## non-crystalline HfO2 with 6.7 surface OH groups per square nanometer, reaction [C5HF6O2]* + HfCl4 → Cl* + [C5HF6O2]HfCl3* at a full inhibitor layer of hexafluoroacetylacetone (enol) (bound by Hhfac + OH* → C5HO2F6* + H2O; 2.5 per nm²), 1.19 nm² cell, gas at 10 Pa
transition-state theory on r2SCAN+rVV10 results
remark: not checked against measurements; one patch of a glass that a learned potential made; with estimated vibrations
log10(ν / s⁻¹) of the reaction out of the adsorbed state at 250 °C: 13.1

## bare (0001) face of ruthenium, H2 adsorbed on a full inhibitor layer of 2,2,6,6-tetramethyl-3,5-heptanedione (enol) (bound by Hthd → C11H19O2* + ½ H2; 1.9 per nm²), 1.57 nm² cell, gas at 10 Pa
transition-state theory on optB88-vdW//r2SCAN+rVV10 results
remark: r2SCAN+rVV10 missed its lab check on layers' densities and losses
log10 θ_mol,eq (fractional, non-reactive) at 250 °C: -6.7

## bare TiN(100), reaction 4 PC8H18O3* → P2C16H34O5* + PC8H19O3* + PC8H17O3* + H2O* at a full inhibitor layer of octylphosphonic acid (bound by OctPO3H2 → PC8H18O3* + ½ H2; 5.0 per nm²), 1.78 nm² cell
rev-vdW-DF2//r2SCAN+rVV10 results
remark: r2SCAN+rVV10 missed its lab check on layers' densities and losses; a higher saddle may lie on the way; other bonds change too; the saddle may be that of another motion
activation energy Ea: 1.80 eV

## bare (110) face of tungsten, (cyclopentadienyl)tris(dimethylamido)zirconium adsorbed on a full inhibitor layer of (dimethylamino)trimethylsilane (bound by SiMe3(NMe2) → SiC5H14N* + ½ H2; 2.0 per nm²), 1.48 nm² cell, gas at 10 Pa
transition-state theory on optB88-vdW//r2SCAN+rVV10 results
remark: not checked against measurements; with estimated vibrations
log10 θ_mol,eq (fractional, non-reactive) at 250 °C: -6.4

## methylated amorphous SiO2 with 2.8 × 10¹⁴ Si-CH3/cm² and 1.4 × 10¹⁴ OH/cm² (SiOCH model), reaction O-[C3H9Si]* + Ir(MeCp)(chd) → O-Ir(chd)* + [C3H9Si]MeCp (Ir(MeCp)(chd) = (1,3-cyclohexadiene)(methylcyclopentadienyl)iridium) at a full inhibitor layer of (dimethylamino)trimethylsilane (bound by SiMe3(NMe2) + H* → SiC3H9* + C2H7N; 0.7 per nm²), 1.45 nm² cell, gas at 10 Pa
transition-state theory on HSE06-D3(BJ)//r2SCAN+rVV10 results
remark: not checked against measurements; a higher saddle may lie on the way; one patch of a glass that a learned potential made; the slab may have a lower form; with estimated vibrations
lg(r_net / s⁻¹) per site, competing pathways excluded, T = 150 °C: -35.7
lg(r_net / s⁻¹) per site, competing pathways excluded, T = 250 °C: -29.1
lg(r_net / s⁻¹) per site, competing pathways excluded, T = 350 °C: -24.6

## bare (111) face of copper, reaction Ru(dmpd)2 → C14H21Ru* + H* (by C-H scission; Ru(dmpd)2 = bis(2,4-dimethylpentadienyl)ruthenium) at a full inhibitor layer of butanethiol (bound by BuSH → C4H9S* + ½ H2; 6.1 per nm²), less one molecule per cell,, 1.48 nm² cell, gas at 10 Pa
transition-state theory on optB88-vdW//r2SCAN+rVV10 results
remark: not checked against measurements; a higher saddle may lie on the way; a product has no bond to the surface, and might desorb; a surface atom is drawn up, over an unknown barrier; an unconfirmed saddle; with estimated vibrations
log10(k_−1/s⁻¹) for the reverse step at 250 °C: -1.2